First-principles data

Compound	Case	Functional	Remark	Result
Ni_N in free-standing monolayer h-BN	-	r2SCAN+rVV10+SOC	the conduction band edge is a weakly bound state; such values missed their lab check	transition level below conduction band (+1/0) 3.65 eV; transition level below conduction band (0/-1) 0.74 eV
an adlayer of CH3O on Hf/N-terminated HfN(100)	1.03 nm² cell	rev-vdW-DF2	not checked against measurements; the program warned about an electronic state	mean formation energy per adsorbate (1.0 per nm², against CH4(g), H2O(g) and H2(g)) -0.74 eV; mean formation energy per adsorbate (7.8 per nm², against CH4(g), H2O(g) and H2(g)) -0.86 eV; mean formation energy per adsorbate (8.8 per nm², against CH4(g), H2O(g) and H2(g)) -0.82 eV; mean formation energy per adsorbate (9.7 per nm², against CH4(g), H2O(g) and H2(g)) -0.70 eV
amorphous Al2O3 surface bearing 7.2 OH groups per nm²	Mo(C6H6)2 adsorbed on a full inhibitor layer of acetylacetone (enol) (bound by Hacac + OH* → C5H7O2* + H2O; 3.6 per nm²), 1.11 nm² of surface per supercell	optB88-vdW//r2SCAN+rVV10	not checked against measurements; a structure isn't fully relaxed; one patch of a glass that a learned potential made; the slab has a lower form	molecular adsorption energy (negative if bound) -0.81 eV
(CH3)2NNH2 adsorbed on Ir(111)	-	optB88-vdW//rev-vdW-DF2	the same calculation in rev-vdW-DF2 missed its lab check on binding energies	harmonic free energy of adsorption at 10 Pa (200 °C) -0.40 eV; harmonic free energy of adsorption at 10 Pa (300 °C) -0.11 eV; harmonic free energy of adsorption at 10 Pa (400 °C) 0.16 eV